First-principles data

A lattice Te atom given an initial recoil energy in Sb2Te3 (antimony(III) telluride) (tetradymite structure, PKA bonded to 3 Sb, 140-atom supercell at 0 K, r2SCAN+rVV10 lattice constants, recoil direction [0.68 -1 0.32 0.05], 28° off the nearest bond direction, impact parameter 1.2 Å to the Te atom 4.1 Å ahead, single trajectory at a PKA energy of 18.8 eV) was studied in DFT (r2SCAN) (remark: not checked against measurements), where its maximum potential energy along the trajectory relative to the perfect crystal equals 12.10 eV.
Within rev-vdW-DF2, the reaction CHCCCHO* → CHCCCH* + O* on Ir(100) is found to have a TS C···O distance (bond cleavage) of 1.93 angstrom, a transition-state imaginary-mode wavenumber with immobile slab atoms, sign dropped of 446 cm⁻¹, a Bader charge on the adsorbate in the transition state (net) of -1.08 e and a ZPE correction to Ea,fwd of -0.07 eV.
Within r²SCAN ΔSCF on r²SCAN+rVV10 geometries, an N atom (bonded to 3 Si) of intact adsorbed trisilylamine on clean anatase TiO2(101) (coverage = 0.86/nm2) (remark: not checked against measurements; at best metastable, as a reacted form is lower) is found to have a N 1s BE shift from N with 3 bonded Si neighbors in SiH3(NSi2H6) vapor of -0.32 eV, a N 1s CLS in the initial-state approximation, relative to N bonded to 3 Si in an isolated SiH3(NSi2H6) molecule of 0.85 eV and a core-hole screening part of the N 1s CLS relative to N coordinated to 3 Si in an isolated SiH3(NSi2H6) molecule of -1.17 eV.
Within HISS, a Nb-on-Mg substitution (Nb_Mg) in B1 magnesia (total spin moment of 1 μB in the +2 charge state and 2 μB in the +1 charge state) (remark: such values missed their lab check) is found to have a reorganization energy in charge state +2, from the optimized geometry of charge state +1 of 1.34 eV, a Huang–Rhys factor S for relaxation in charge state +2 from the geometry of charge state +1 of 16, a ħΩ (charge +2, +2/+1 configuration coordinate) of 83 meV, a reorganization energy in charge state +1, from the optimized geometry of charge state +2 of 1.37 eV, a Huang–Rhys factor S for relaxation in charge state +1 from the geometry of charge state +2 of 17 and a ħΩ (charge +1, +2/+1 configuration coordinate) of 80 meV.
Within HSE06+D3(BJ), an O dangling bond with a single Hf back neighbor near the interface of an amorphous HfO2 film on monolayer WSe2 (1.2 Å into the amorphous HfO2 from interface 1, total charge 0, reaction: O-H → bare O + H on a nearby anion) (remark: one path at one site in one model; not checked against measurements) is found to have a forward energy barrier of 1.72 eV.
the NH3-aided aqueous reaction of water with the SiGe model cluster GeH3-SiH3 that breaks the Ge–Si bond (explicit solvation by 3 extra waters, 1 molar etchant, direct channel, not via an adduct) was studied in ωB97M-V/SMD//B3LYP-D4 (remark: this method missed its lab check; rough, as its top isn't a saddle; ωB97M-V's barriers for Ge and SiGe are far above those from measured etch rates), where its effective activation Gibbs energy at 25 °C (maximum rise above the lowest preceding minimum, reactants included) equals 150.2 kJ/mol, its log10 of the Eyring rate constant per bond (s⁻¹) at 25 °C and 1 M etchant equals -13.5 and its per-bond log_10(k_TST/L mol⁻¹ s⁻¹) at 25 °C in the dilute limit equals -13.5.
Ir migration by the vacancy mechanism in NbB2 [P6/mmm] (on Nb's site, paired with a vacancy of Nb) was studied in PBEsol on r²SCAN geometries (remark: not checked against measurements), where its solute–vacancy binding enthalpy at 0 K (positive when the pair is bound) equals 0.20 eV.
atomic N adsorbed on AlN(10-10), with one F on each top Al and one H on each top N (adsorbate loading of 1.08 per nm²) was studied in r²SCAN+rVV10 (remark: a bond of the surface opens), where its net atoms-in-molecules (Bader) charge on the adsorbate equals -1.51 e, its ΔE_vac on adsorption equals -0.01 eV and its absolute Hirshfeld spin moment of the adsorbate equals 0.21 μ_B.
O at a subsurface interstitial site of Rh(111) (weakest-bound O at 14.2 atoms/nm² (8/cell), most stable site at 2.15–4.3 Å depth, others still adsorbed) was studied in r²SCAN+rVV10 on rescaled rev-vdW-DF2 geometries (remark: the same calculation in rev-vdW-DF2 missed its lab check on pure metals; the slab may have a lower magnetic state), where its energy difference ΔE with respect to O at the surface adsorption site equals 1.84 eV.
A Si atom (in a molecule with no bond to the surface; bonded to N and 3 C) of intact adsorbed SiMe3(NH2) on (101)-oriented α-cristobalite SiO2 with a single-silanol surface concentration of 4.9 × 10¹⁴ cm⁻² (coverage = 0.61/nm2) was studied in HSE06 ΔSCF on r²SCAN+rVV10 geometries (remark: not checked against measurements), where its core-level Si 2p3/2 binding-energy shift (relative to Si bonded to N and 3 C in gaseous SiMe3(NH2)) equals 0.09 eV.
Within r²SCAN+rVV10, a C atom (bonded to 3 H and N; one of 2 alike) of intact adsorbed HNMe2 on clean (001) face of HfO2 in the monoclinic phase (coverage = 0.95/nm2) (remark: the surface is metastable, as it has a lower form) is found to have an interatomic distance between bonded C and H atoms of 1.09 angstrom, an interatomic distance between bonded C and N atoms of 1.47 angstrom and a vertical distance above the highest heavy atom of the adsorbate-free surface of 2.2 angstrom.
Within B3LYP-D4/C-PCM, the reaction of H3O⁺(aq) with the ScN model cluster Sc(OH)F(H2O)-NHSc(OH)2(H2O) that hydrolyzes the Sc–N bond (3 extra explicit H2O, [etchant] = 1 M, hydrolysis pathway) (remark: this method missed its lab check; the metal has fewer neighbors than in many solids, so may react far more easily than its film; the metal may hold too few waters; ωB97M-V's barriers on metals are below measured ones; forms with a further bridge, which can be much lower, were left out) is found to have an increase in Gibbs energy at 25 °C across the pair of points setting the barrier in ωB97M-V of 54.4 kJ/mol.
the gas-phase ion-pair formation e⁻ + Ru(CO)(tBu-dad) → Ru(tBu-dad)⁻ + CO⁺ + e⁻ (tBu-dad: 1,4-di-tert-butyl-1,4-diazabutadiene) was studied in ωB97M-V//ωB97X-D3(BJ) (remark: not checked against measurements; a ground state's spin is unsure), where its Eth (thermochemical, 0 K) equals 15.72 eV.
interstitial hydrogen close to the interface of a-HfO2 on 1L WS2 (a-HfO2 side, 4.3 Å from interface 1, nearest neighbors 1 Hf and 1 O (q = +1), 2 Hf (q = -1)) was studied in HSE06+D3(BJ) (remark: one site in one model; its depth differs with its charge), where its total spin magnetic moment (q = -1) equals 0.00 μ_B, its minimum bond length at the H atom (H–Hf bond), charge state -1 equals 1.886 angstrom and its q_IAO(H), charge state -1 equals -0.32 e.
A surface Si atom (bonded to H and 3 Si; 1.5 Å below the adsorbate-free surface's top heavy atom) beside reacted SiH3(NMe2) (split into C2H8FNSi (with F from the slab, with no bond to the surface) and H (on Si)) on F–Si(100)(2×1) with one Si–F bond per dimer atom (coverage = 0.85/nm2) was studied in HSE06 ΔSCF on r²SCAN+rVV10 geometries (remark: its lab check passed, but had no case like this; other products may be lower), where its Si 2p3/2 binding energy (referenced to the vacuum level of the adsorbate-free surface, calibrated to one measured line) equals 105.84 eV and its XPS chemical shift of Si 2p3/2 from the substrate component equals 0.12 eV.
N_O defect near the interface between amorphous Al2O3 and the amorphous InGaZnO4 beneath it (distance to interface 2 = 1.4 Å, in a-Al2O3, Al coordination number 3) was studied in hybrid DFT (HSE06) (remark: one site in one model; one charge is only metastable; includes a wider rearrangement of the stack; not converged with the cell's size; an unsure charge correction; this method missed its lab check), where its defect level (+4/+3) above EV of a-InGaZnO4 equals 2.99 eV, its energy from the +4/+3 transition level up to the amorphous InGaZnO4 CBM equals -0.37 eV, its defect level (+4/+3) above EV of a-Al2O3 equals 2.81 eV and its energy from the +4/+3 transition level up to the amorphous Al2O3 CBM equals 2.63 eV.
A periodically ordered alloy containing 1 Ag_Ru per 16 Ru lattice sites in Ru (ruthenium metal) [P6_3/mmc] (P-6m2 Ru15Ag cell, zero net charge, [0001] tensile loading, transverse and shear stresses relaxed) was studied in DFT (PBEsol), where its true stress at 1% tensile strain equals 5.23 GPa, its true stress at 2.5% tensile strain equals 12.5 GPa, its true stress at 5% tensile strain equals 22.8 GPa, its true stress at 7.5% tensile strain equals 30.5 GPa, its true stress at 10% tensile strain equals 33.7 GPa and its true stress at 12.5% tensile strain equals 34.7 GPa.
Within RPBE, Zr interface diffusion at the Cu(111) ∥ Ti(0001) CSL interface (heterointerface cell of 4:3 surface cells at 30°, Ti lattice strained to fit by -0.6% and -0.6%) (remark: the same calculation in r2SCAN missed its lab check; an idealized interface) is found to have a segregation energy relative to the most stable site in bulk Cu (negative = favourable) of -0.16 eV.
Within HSE06 on r²SCAN geometries, an In atom (with a share of the trapped electrons; neighbours O at 2.17, 2.30, 2.33 and 2.58 Å; nearest metal In at 3.02 Å; 1.56 Å from the defect) at an O vacancy holding one H (charge -1; as H on metal; the missing O was bonded to 2 In and 1 Ga; nearest metals In at 1.6 Å, In at 2.1 Å, Ga at 2.4 Å, Zn at 3.6 Å and In at 3.9 Å) in amorphous indium gallium zinc oxide with an atomic ratio of In:Ga:Zn = 10:1:1 (remark: such values missed their lab check, which had only other elements; a learned potential made the glass; it may ionize in a larger cell; metals trap two of the electrons, and in HSE06 such forms are almost never as stable as charge +1; the sign means little, as η is near 1) is found to have a ¹¹⁵In C_Q of -230 MHz and an EFG tensor asymmetry of 0.98.
A Si-on-B substitution adjacent to a Si-on-B substitution (Si_B–Si_B) in cubic BN (boron nitride) [F-43m] (energetically preferred configuration in each charge state) was studied in DFT (r2SCAN) (remark: the pair may not be bound; not checked against measurements), where its lowest principal value of the defect elastic dipole, q = +2, Fermi energy at the valence-band maximum (expansion positive) equals 34.3 eV, its intermediate principal component of the defect elastic dipole in charge state +2, Fermi energy at the valence-band maximum, positive for a defect that expands the host equals 34.7 eV and its most positive principal value of the elastic dipole tensor for charge state +2, Fermi level pinned at the VBM (positive for an expansive defect) equals 34.8 eV.
Within PBE0-D3(BJ) on r²SCAN+rVV10 geometries, the reaction B-O + CH3OH → B-OCH3 + H-O of one molecule with one B-O bond in Si28B6P4O75 glass (a borophosphosilicate with Si, B and P in the atomic proportions 14:3:2) (at a single typical bond 1.36 Å long, where the attacked boron has 3 B–O bonds and the leaving oxygen has 1 O–B and 1 O–Si bonds 139° apart) (remark: barely checked against measurements; the glass is a bond-switching model; other bonds change too; probably about 0.2 eV too low, to judge by coupled cluster on molecules; includes the molecule's move from another atom, where it may react more easily) is found to have an activation energy Ea from the lowest-energy pre-reaction state at the bond of 1.71 eV.
A Sn-on-Ge substitution (Sn_Ge) in triclinic ordered GeSe0.75S0.25 [P-1] (ordered alloy, 2i site coordinated by 1 S and 2 Se, average bond length 2.53 Å, elemental reservoirs) was studied in rev-vdW-DF2 with HSE06 band edges (remark: not checked against measurements), where its defect formation energy at mid-gap equals -0.34 eV and its equilibrium charge state for a mid-gap Fermi level equals 0.00 e.
Within DD-r²SCAN, a Si-on-N antisite defect adjacent to a Mg-on-Si substitution (Si_N–Mg_Si) in β-silicon nitride [P6_3/m] (3-fold Si-coordinated N site, mean distance 1.74 Å, total magnetic moment 1 μB for q = +2 and 0 μB for q = +1, metastable configuration for q = +1) (remark: it has rearranged away from the named sites; a lower electronic state was found; such barriers missed their lab check, and real ones can be far lower) is found to have a Marcus hole-capture barrier, q = +1 of 2.13 eV.
Within hybrid DFT (HSE06), an interstitial Ta atom (Ta_i) in cubic lanthana (remark: a lower state may be missing; spin-orbit coupling matters here, and is left out; less sure for a partly filled d or f shell; r2SCAN misplaces the host's 4f levels; a charge may not be stable; the host's gap may be too narrow; this method missed its lab check) is found to have a (+4/+3) level relative to the valence band maximum of 3.43 eV, a (+4/+3) level's depth below the conduction band minimum of 1.51 eV, a (+3/+2) level relative to the valence band maximum of 3.46 eV, a (+3/+2) level's depth below the conduction band minimum of 1.48 eV, a (+2/+1) level relative to the valence band maximum of 4.19 eV and a (+2/+1) level's depth below the conduction band minimum of 0.76 eV.
Within DFT (r2SCAN), an O atom (bonded to 1 In and 2 Ga; 3.32 Å from the defect) at interstitial H (charge -1; as a hydroxyl; nearest metals In at 2.4 Å, In at 2.5 Å, In at 2.5 Å, In at 2.9 Å and Ga at 3.2 Å) in amorphous In-Ga oxide (In:Ga = 2:1) (remark: not checked against measurements; a learned potential made the glass; it may ionize in a larger cell; metals trap two of the electrons, and in HSE06 such forms are almost never as stable as charge +1; includes a lasting rearrangement of the glass; without the cell's charged background, about 0.2 eV higher per unit of positive charge; with the core hole its sign may differ) is found to have an initial-state oxygen 1s core-electron binding energy minus its mean value in the film without defects of 0.12 eV and an initial-state O 1s core-level binding energy shift relative to the same atom in the defect-free structure of -0.24 eV.
A Ru atom (in O3Ru; bonded to 3 O, and to Ge of the surface) of reacted RuO4 (split into O2Ru (on Ge and Si), O (on Si) and O (on Ge and Si)) on Si0.5Ge0.5(100), with OH on each dimer's Si and H on its Ge, on alternate sides of the row (coverage 0.82 per nm²) was studied in PBEsol ΔSCF on r²SCAN+rVV10 geometries (remark: not checked against measurements; one random arrangement of the alloy; other products may be lower; less sure, as electrons probably drifted into a level that the hole pulls down; less sure for a transition metal in a compound), where its Ru 3d5/2 BE shift from Ru with 4 bonded O neighbors in RuO4 vapor equals -9.36 eV.
An ordered monolayer of the amine C6H7N (R-NH2 → RNH2*, R = phenyl) on bare Pt(111) (4.28 molecules per nm², 2 per cell) was studied in optB88-vdW on rev-vdW-DF2 geometries (remark: not checked against measurements; not every molecule is bonded to the surface), where its reaction energy per molecule relative to the uncoated surface and gas-phase molecules (negative = favorable) equals -1.33 eV.
Within r²SCAN with a full core hole, an O atom (neighbours Ga at 1.81 Å (which has 4 O), In at 2.13 Å (6 O), In at 2.20 Å (5 O), In at 2.63 Å (5 O); 2.5 Å from the defect) at an O vacancy (charge 0; the missing O was bonded to 2 In and 1 Ga; nearest metals Ga at 1.5 Å, In at 1.8 Å, In at 2.4 Å, Zn at 3.2 Å and Zn at 3.2 Å) in amorphous InGaZnO4 quenched at 3 K/ps (remark: such values missed their lab check; a learned potential made the glass) is found to have an O K-edge XAS onset shift vs. the same atom in the defect-free structure of -0.17 eV and an E_centroid(with defect) − E_centroid(without defect) for the same atom's O K-edge absorption of -0.13 eV.
Within r²SCAN+rVV10, the band of the rock of CH3 bonded to Si (mixed with the rock of CH3 bonded to Mo and Si; the lower in wavenumber of 2 such; one mode per cell) at the reacting site before the step F* + SiMe3* → SiMe3F (earlier: SiMe3F dissociates at its bond to F) on bare Mo(110) surface (cell covering 1.1 square nanometres) is found to have a share of the assigned vibration in the band of 64 %.
polar orthorhombic (Pca21) HfO2 with Gd on 6.25% of the cation sites and F on 3.12% of the anion sites (stress-free, one quasi-random Hf30Gd2O62F2 cell, uniform polarization reversal through the tetragonal structure) was studied in HSE06 on r²SCAN+rVV10 geometries (remark: not checked against measurements; the tetragonal structure is distorted), where its ferroelectric switching barrier equals 68.6 meV per formula unit.
Within DFT (r2SCAN), an interstitial F atom adjacent to a P-on-N substitution (F_i–P_N) in wurtzite gallium(III) nitride (total spin moment of 1 μB in the 0 charge state and 0 μB in the -1 charge state) (remark: one charge is never the lowest (negative U); such energies were too low in their lab check) is found to have a classical (Franck-Condon) emission energy for radiative electron capture at charge 0 of 0.83 eV and a vertical valence-band-to-defect transition energy, initial charge 0 of 1.53 eV.
Within TASK, a Ge vacancy near the interface of HfO2/SiO2 on Si0.5Ge0.5(001) strained to Si (1.7 Å into the Si0.5Ge0.5 from interface 1, the upper (001) face of Si0.5Ge0.5 against SiO2, at a site bonded to 4 Si) (remark: one site in one model; one charge is only metastable; the defect moves or rebonds away from this site; includes a wider rearrangement of the stack; not converged with the cell's size; the same calculation in HSE06 missed its lab check) is found to have a (+1/0) charge transition level above the VBM of Si0.5Ge0.5 of -0.30 eV.